With PBEsol on HSE06 geometries, we obtain for Sc_{Sn} in rutile stannic oxide (charge 0, spin 1/2, about Cs symmetry, nucleus: Sn with 6 O at 2.04 to 2.07 Å, 4.71 Å from the atom with the most spin) (remark: the isotropic part lacks core polarization) a Fermi contact term of the ¹¹⁹Sn hyperfine interaction of 27.7 MHz and an anisotropic part (A∥ − a)/2 of the ¹¹⁹Sn hyperfine interaction of 0.33 MHz.